DFT results

La4BiSbS2 (P2/m)
functional: r2SCAN+rVV10
resistivity times mean free path along worst axis: 27.5 ×10⁻¹⁶ Ω m²

MnNi₄Pt₄ (I4/mmm, tetragonal)
functional: r²SCAN
resistivity times mean free path along worst axis: 9.98 ×10⁻¹⁶ Ω m²
spin polarisation of current: 48 %

Mn2AgAu6 (C2/m)
functional: r²SCAN
resistivity times mean free path along worst axis: 23.3 ×10⁻¹⁶ Ω m²

Ba2MgSn3 (Cm)
functional: r²SCAN
resistivity times mean free path along worst axis: 353 ×10⁻¹⁶ Ω m²

AuHg₂Na₈ (C2/m, monoclinic)
functional: r²SCAN
resistivity times mean free path along worst axis: 23.4 ×10⁻¹⁶ Ω m²

BaSi₂Sr (Pmc2₁, orthorhombic)
functional: r²SCAN
resistivity times mean free path along worst axis: 129 ×10⁻¹⁶ Ω m²

Ca₂Pt₂Zn₃ (C2/m, monoclinic)
functional: r²SCAN
resistivity times mean free path along worst axis: 20.4 ×10⁻¹⁶ Ω m²

MoNb₆Ti (Cmmm, orthorhombic)
functional: r²SCAN
resistivity times mean free path along worst axis: 9.95 ×10⁻¹⁶ Ω m²

CoO₆PtSb (P3̄1c, trigonal)
functional: r2SCAN+U
resistivity times mean free path along worst axis: 42.6 ×10⁻¹⁶ Ω m²
spin polarisation of current: -100 %

Mg3ZnGa3Ge2 (P-62m)
functional: r²SCAN
resistivity times mean free path along worst axis: 14.9 ×10⁻¹⁶ Ω m²

MgRuAl (I4mm)
functional: r²SCAN
resistivity times mean free path along worst axis: 15.6 ×10⁻¹⁶ Ω m²

AmBa₄O₅ (I4, tetragonal)
functional: r²SCAN
resistivity times mean free path along worst axis: 752 ×10⁻¹⁶ Ω m²